Simulation summary

1. interstitial oxygen near the interface between Al$_{2}$O$_{3}$ and Ge(001), 1.5 Å into the Ge from interface 2, the lower (001) face of Ge against Al2O3, bonded to 2 Ge at charge 0, bonded to 1 Al + 2 Ge at charge -2: TASK (remark: one site in one model; one charge is only metastable; not converged with the cell's size; the same calculation in HSE06 missed its lab check) E$_{t}$ − E$_{v}$ (0/-1), Ge 1.25 eV, E$_{t}$ − E$_{v}$ (0/-2), Ge 0.89 eV
2. single Ge vacancy in the near-interface region of HfO$_{2}$ on (001)-oriented Ge, 4-fold Ge-coordinated site in Ge, 1.8 Å away from interface 1, where the upper Ge(001) face meets HfO$_{2}$: TASK (remark: one site in one model; a metastable level in HSE06; includes a wider rearrangement of the stack; not converged with the cell's size; the same calculation in HSE06 missed its lab check) E$_{t}$ − E$_{v}$ (0/-1), Ge 0.02 eV, E$_{t}$ − E$_{v}$ (-1/-2), Ge 0.31 eV